According to RPBE, a sheet of FeI2 (+2.4% biaxial strain in its plane) has an E_vac − E_F of 4.90 eV.

According to LDA, a two-dimensional crystal of ZrSnSe4 (isotropic in-plane strain of -1.6%) has an E_vac − E_F of 5.83 eV.

According to PBEsol, a sheet of I has an E_vac − E_F of 5.93 eV.

At the PBEsol level, a sheet of TiSSe (+2% biaxial strain in its plane) shows an E_vac − E_F of 5.45 eV.

According to r2SCAN, a sheet of Ge2PbC3 (+4.8% biaxial strain in its plane) (remark: doubtful) has an E_vac − E_F of 4.27 eV.

At the HSE06 level, a two-dimensional crystal of ZrSnTe4 (remark: doubtful: this k-mesh is coarse for a metal) shows an E_vac − E_F of 5.34 eV.

According to WC, a two-dimensional crystal of HfZrNbSe6 (isotropic in-plane strain of +1.5%) has an E_vac − E_F of 5.23 eV.

At the WC level, a two-dimensional crystal of chromium antimony trisulfide (remark: doubtful) shows an E_vac − E_F of 5.10 eV.

According to LDA, a sheet of C (-1.5% uniaxial strain along a shortest lattice vector) (remark: doubtful) has an E_vac − E_F of 4.44 eV.

At the PBEsol level, a two-dimensional crystal of TiMoTe4 (uniaxially strained by -2% along a shortest lattice vector) (remark: doubtful) shows an E_vac − E_F of 4.98 eV.

According to PBE, a two-dimensional crystal of ZrSnSe3Te (lattice parameters set to ZrTiSe3Te values) (remark: doubtful) has an E_vac − E_F of 4.73 eV.

At the r2SCAN level, a two-dimensional crystal of MoPtS2Te2 (remark: doubtful) shows an E_vac − E_F of 4.28 eV.

At the PBEsol level, a two-dimensional crystal of ordered Hf0.75Ti0.25Se2 shows an E_vac − E_F of 5.27 eV.

According to SCAN, a sheet of Nb2GeO2 has an E_vac − E_F of 5.27 eV.

According to PBE, a two-dimensional crystal of niobium(IV) sulfide (lattice parameters set to NbSe2 values) has an E_vac − E_F of 6.16 eV.

At the PBE level, a two-dimensional crystal of gallium monoarsenide (remark: doubtful) shows an E_vac − E_F of 5.21 eV.

According to PBE+D3, a sheet of CuGaTe2 (remark: doubtful) has an E_vac − E_F of 5.30 eV.

At the PBEsol level, a two-dimensional crystal of TiSnS4 (remark: doubtful) shows an E_vac − E_F of 6.31 eV.

According to PBE, a two-dimensional crystal of TiVHfS6 has an E_vac − E_F of 5.74 eV.

According to optB86b-vdW, a two-dimensional crystal of tungsten(IV) selenide has an E_vac − E_F of 5.12 eV.

According to PBE, a two-dimensional crystal of Ta2GeO2 has an E_vac − E_F of 4.94 eV.

At the PBEsol level, a sheet of BaSiCS (remark: doubtful) shows an E_vac − E_F of 5.09 eV.

At the LDA level, a two-dimensional crystal of ordered NbSe1.5Te0.5 (isotropic in-plane strain of +2%) (remark: doubtful) shows an E_vac − E_F of 5.72 eV.

At the PBEsol level, a sheet of MoZrTaS6 (on the lattice of MoZrTaSe6) (remark: doubtful) shows an E_vac − E_F of 5.52 eV.